Simulation summary

| Compound | Space group | Case | expt. | Functional | Remark | Surface energy per unit area [J/m²] |
|---|---|---|---|---|---|---|
| hexagonal CoCu(11-20) slab | P-6m2, hexagonal | slab thickness = 8.6 Å | - | PET-OMat-S (machine-learned potential) | - | 1.96 |
| Pb2O3 | Cmcm | (010) surface, 11.1 Å film | - | MACE-MPA-0 (machine-learned potential) | - | 0.28 |
| hcp Cu | P63/mmc | (10-11) surface, 9.8 Å film | Cu (Fm-3m): mean surface energy 1.72 J/m² (solid at melting point) | PBEsol+D3(BJ) | doubtful: it includes the strain energy of another functional's geometry | 2.57 |
| delafossite CuRhO2 | R-3m | (10-10) surface, 3.6 Å film | - | PW91 | - | 1.15 |
| orthorhombic TaNbN2(100) slab | Imm2, orthorhombic | slab thickness = 10.1 Å | - | LAK | doubtful: it includes the strain energy of another functional's geometry | 3.35 |
| tetragonal RuPdZnPb(110) slab | P4mm, tetragonal | slab thickness = 11.4 Å | - | PW91 | doubtful: it includes the strain energy of another functional's geometry | 0.70 |
| orthorhombic PbSbO2Cl(100) slab | Cmcm, orthorhombic | slab thickness = 5.7 Å | - | PBE | - | 0.37 |
| In2Bi | P-6m2 | (11-20) surface, 13.6 Å film | - | PBE | doubtful: it includes the strain energy of another functional's geometry | 0.25 |
| orthorhombic AgCuAl2(100) slab | Imm2, orthorhombic | slab thickness = 7.3 Å | - | EAM (force field) | - | 1.28 |
| FeB-type YPt(010) slab | - | slab thickness = 6.7 Å | - | PBEsol | - | 1.50 |
| PdSbTe | P213 | (001) surface, 10.0 Å film | - | PBE | - | 0.37 |
| trigonal In2PAs(11-20) slab | P3m1, trigonal | slab thickness = 4.2 Å | - | BLYP | doubtful: it includes the strain energy of another functional's geometry | 0.25 |
| monoclinic SiGe2N4(010) slab | P21/m, monoclinic | slab thickness = 6.0 Å | - | WC | doubtful: it includes the strain energy of another functional's geometry | 2.24 |
| cubic NaLiSe(110) slab | F-43m, cubic | slab thickness = 4.6 Å | - | PBE | doubtful: the cells may differ in a second way, such as a distortion that only some of them made, so their differences needn't come from the stated change | 0.25 |
| orthorhombic CoPt2Ni(110) slab | Pmmm, orthorhombic | slab thickness = 4.3 Å | - | PBEsol | - | 2.09 |
| orthorhombic HfVN2(001) slab | Pmmn, orthorhombic | slab thickness = 5.1 Å | - | PET-OMat-S (machine-learned potential) | - | 1.67 |
| hexagonal Ta2VN3(10-11) slab | P-62m, hexagonal | slab thickness = 7.2 Å | - | PBEsol | - | 2.69 |
| CeAuSb2 | P4/nmm | (100) surface, 4.4 Å film | - | PBEsol | - | 0.94 |
| orthorhombic MoCr2Ge6(001) slab | C222, orthorhombic | slab thickness = 20.0 Å | - | PBEsol | doubtful: it includes the strain energy of another functional's geometry | 1.40 |
| trigonal TaMoCN(11-20) slab | P3m1, trigonal | slab thickness = 7.3 Å | - | revPBE | doubtful: it includes the strain energy of another functional's geometry | 2.42 |
| KNbS2 | P63/mmc | (11-20) surface, 5.1 Å film | - | MACE-MPA-0 (machine-learned potential) | - | 0.65 |
| B1 vanadium carbide(001) slab | - | slab thickness = 22.6 Å | VC (Fm-3m): mean surface energy 1.35 J/m² | PET-OMat-S (machine-learned potential) | - | 1.00 |
| c-boron arsenide(110) slab | - | slab thickness = 11.9 Å | - | r²SCAN | - | 1.60 |
| rhombohedral GeSiCSn(11-20) slab | R3m, rhombohedral | slab thickness = 7.5 Å | - | PBE | - | 1.03 |